First-principles data

* SrBaZr2O6 (space group P4/mmm): r²SCAN E_form -3.62 eV per atom
* SnTiN2 (space group Ima2): PET-OMAD-S (machine-learned potential) E_form -0.78 eV per atom
* Cs4AgInH8 (space group Cmmm): PET-OMAD-S (machine-learned potential) E_form -0.03 eV per atom
* Sn3GeO8 (space group Cmmm): MACE-MPA-0+D3(BJ) (machine-learned potential) E_form -1.90 eV per atom
* Pt2GeSi (space group Pm): LAK (remark: doubtful: it includes the strain energy of another functional's geometry) E_form -0.50 eV per atom
* gallium telluride (space group F-43m): PET-OMAD-S (machine-learned potential) (remark: doubtful: it includes the strain energy of another functional's geometry) E_form 0.00 eV per atom; vs lab value: GaTe (C2/m): formation enthalpy -78 kJ/mol (298 K, calorimetry)
* InAl5N6 (space group R32): revPBE E_form -0.81 eV per atom
* Y2InN3 (space group C2/m): GGA-PBEsol E_form -1.20 eV per atom
* RuCuAl4 (space group P4/mmm): WC (remark: doubtful: it includes the strain energy of another functional's geometry) E_form -0.28 eV per atom
* PbCu3Cr4O12 (space group R-3): PBE+U E_form -1.67 eV per atom
* CdHgZnTe3 (space group P3m1): GGA-PBE E_form -0.34 eV per atom
* h-magnesium oxide (space group P6_3/mmc): GGA-PBE E_form -2.69 eV per atom; vs lab value: MgO (Fm-3m): formation enthalpy -601.6 kJ/mol, or -3.118 eV/atom (298 K, microcrystal)
* Ti3Mo3C2P4 (space group P-3m1): vdW-DF-C09 (remark: doubtful: it includes the strain energy of another functional's geometry) E_form -0.69 eV per atom
* cobalt disilicide (space group I4/mmm): GGA-PBEsol E_form -0.22 eV per atom; vs lab value: CoSi2 (Fm-3m): formation enthalpy -24.6 kcal/mol, or -0.356 eV/atom (298 K)
* Mg2ZnO3 (space group Immm): GGA-PBE E_form -2.26 eV per atom
* Hf6CN3 (space group Pm): LAK (remark: doubtful: it includes the strain energy of another functional's geometry) E_form -1.41 eV per atom
* B2 ZnAu: GGA-PBE E_form -0.22 eV per atom; vs lab value: formation enthalpy -46.1 kJ/mol (298 K)
* lanthanum scandate (space group P3m1): GGA-PBE (remark: doubtful: it includes the strain energy of another functional's geometry) E_form -3.40 eV per atom
* Pb2TiSnO6 (space group P4mm): revTPSS (remark: doubtful: it includes the strain energy of another functional's geometry) E_form -1.93 eV per atom
* Ta3WC4 (space group Pmmm): LDA E_form -0.52 eV per atom
* SnSi7C8 (space group R3m): rSCAN (remark: doubtful: it includes the strain energy of another functional's geometry) E_form -0.13 eV per atom
* TaRuCo2 (space group P4/mmm): GGA-PBEsol (remark: doubtful: it includes the strain energy of another functional's geometry) E_form -0.20 eV per atom
* LaHfCoAu (space group Amm2): LDA (remark: doubtful: it includes the strain energy of another functional's geometry) E_form -0.31 eV per atom
* CdZnSe2 (space group P3m1): GGA-PBEsol E_form -0.59 eV per atom